Q: What does PBE+D3(BJ) give for NbWS4 (space group Cm) (-1.2% biaxial strain in the (100) plane)?
A: The V/N is 17.4 Å³/atom.

Q: What does PBE0 give for Sn4SSeTe2 (space group P2/m, no. 10) (-3% (001) biaxial strain) (remark: doubtful: the step to a band edge, which was taken from another method's bands, may not hold here)?
A: The calculated Eg (direct) is 1.082 eV.

Q: What does PW91 give for zinc-blende SiGe (space group F-43m)?
A: The calculated Eg (direct) is 1.354 eV.

Q: What does PET-OMAD-S (machine-learned potential) give for NbTiN2 (space group P4/mmm, no. 123)?
A: The ΔHf is -1.56 eV atom⁻¹.

Task: estimate the DFT (PBEsol) result for a two-dimensional structure of GeSb2SeTe3 (uniaxial strain of +1% parallel to the shortest primitive vector) (remark: doubtful).
Answer: E_vac − E_VBM 4.99 eV

Q: What does PBE+D3(BJ) give for NbLuSe4 (space group P-6m2, no. 187) (+0.5% (0001) biaxial strain)?
A: The V/N is 23.5 Å³/atom.

Q: What does DFT (LDA) give for Ti5TaC6 (space group C2/m)?
A: The N(E) within ~0.4 eV of EF is 0.212 states/eV per atom.

Q: What does DFT (PBEsol) give for Co2Zr (space group Fd-3m, no. 227) (remark: without LO-TO splitting)?
A: The highest-frequency Γ mode without LO–TO splitting is 313 cm^-1.

Q: What does SevenNet-l3i5 (machine-learned potential) give for BaSrCuO3 (space group Imm2) (-1.5% biaxial strain in the (001) plane)?
A: The total energy per atom referenced to zero strain is 3.588 meV/atom and the ⟨σ∥⟩ (tension positive) is -2.408 GPa.

Q: What does PET-MAD-S 1.6 (machine-learned potential) give for SnSi6Ge7 (space group R3m) (+2% uniaxial strain along [0001], other dimensions held)?
A: The total energy per atom referenced to zero strain is 3.975 meV/atom and the uniaxial stress σ (positive in tension) is 2.835 GPa.

Q: What does DFT (PBEsol) give for AlTi4SiC2 (space group Pm, no. 6)?
A: The minimum distance from C to its nearest neighbors is 2.042 Å and the first-shell C bond distance (max.) is 2.090 Å.

Q: What does r2SCAN+rVV10 give for HfTiSe4 (space group P-3m1)?
A: The N(E) within ~0.2 eV of EF is 0.119 states/eV per atom.

Task: estimate the SCAN result for a sheet of TiSn2S3Se3 (+0.5% uniaxial strain along a shortest lattice vector) (remark: doubtful).
Answer: E_vac − E_VBM 6.41 eV

Q: What does DFT (PBE) give for GeSnSSe (space group Pmm2, no. 25)?
A: The ΔHf is -0.29 eV atom⁻¹.

Task: estimate the B3LYP result for TiCaO3 (space group R3m, no. 160) (fixed SrTiO3 cell).
Answer: calculated Eg (direct) 4.926 eV
In the lab, unstrained TiCaO3 (orthorhombic perovskite, Pnma) shows a smallest direct gap of 3.5 eV (Gamma-Gamma, approximate).

Q: What does PET-MAD-S 1.6 (machine-learned potential) give for Ag2InSn (space group P4/mmm) (+3% biaxial strain in the (001) plane)?
A: The total energy per atom referenced to zero strain is 9.777 meV/atom and the ⟨σ∥⟩ (tension positive) is 2.224 GPa.

Task: estimate the r2SCAN+rVV10 result for hexagonal WSi2 (space group P6222) (+2% biaxial strain in the (11-20) plane).
Answer: total energy per atom referenced to zero strain 17.61 meV/atom and ⟨σ∥⟩ (tension positive) 10.23 GPa

Q: What does TPSS give for ordered AlP0.2As0.8 (space group Cm, no. 8) (fixed Ga5PAs4 cell)?
A: The harmonic mean of the directional hole effective masses is 0.275 m₀.

Q: What does MACE-MPA-0 (machine-learned potential) give for TaNb2TiC4 (space group P2/m, no. 10) (+3% uniaxial deformation along [100])?
A: The V/N is 11.2 Å³/atom.

Q: What does r2SCAN+rVV10 give for a two-dimensional structure of BiMnSbTe4 (under an in-plane biaxial strain of +1.2%)?
A: The E_vac − E_VBM is 4.94 eV.

Task: estimate the rev-vdW-DF2 result for MgGeTe3 (space group Pm, no. 6) (-1.2% (001) biaxial strain).
Answer: first-shell Te bond distance (max.) 3.138 Å and out-of-plane strain ε⊥ for the (001) orientation 1.014 %

Q: What does DFT (PBE) give for ordered Mg0.75Zn0.25O (space group Pm-3m, no. 221)?
A: The ΔHf is -2.33 eV atom⁻¹.

Q: What does DFT (PBE) give for PbCo2V (space group Fm-3m, no. 225)?
A: The density ρ is 10.87 g/cc, the average nearest-neighbor distance ⟨dNN⟩ is 2.652 Å, the a-axis lattice constant is 6.125 Å and the average distance from the Pb site to its 8 nearest neighbors is 2.652 Å.

Q: What does PET-OMat-S+D3(BJ) (machine-learned potential) give for BiSbSTe2 (space group Cm, no. 8) (-0.8% (100) biaxial strain)?
A: The V/N is 29.6 Å³/atom.

Q: What does DFT (PBEsol) give for a sheet of LiBr?
A: The electron affinity (EA) is 2.00 eV.

Task: estimate the DFT (PBE) result for AlScYN3 (space group Imm2, no. 44).
Answer: harmonic mean of the directional hole effective masses 0.388 m₀

Q: What does PBE+U give for Fe3KRb4O6 (space group I-42d, no. 122)?
A: The ΔHf is -1.57 eV atom⁻¹.

Task: estimate the DFT (r2SCAN) result for AlScBi2O6 (space group P4/mmm, no. 123) (remark: doubtful: it includes the strain energy of another functional's geometry).
Answer: ΔHf -2.22 eV atom⁻¹

Task: estimate the DFT (PBEsol) result for Pt5La (space group P6/mmm, no. 191).
Answer: N(E) within ~0.2 eV of EF 0.716 states/eV per atom

Q: What does DFT (PBEsol) give for InCd3 (space group Pm-3m)?
A: The incompressibility is 57 GPa.

Q: What does DFT (PBEsol) give for WSO6 (space group P4mm, no. 99)?
A: The ΔHf is -1.39 eV atom⁻¹.

Task: estimate the DFT (r2SCAN) result for ordered Hf0.5Zr0.5O2 (space group Pc, no. 7) (+0.8% (001) biaxial strain).
Answer: V/N 11.3 Å³/atom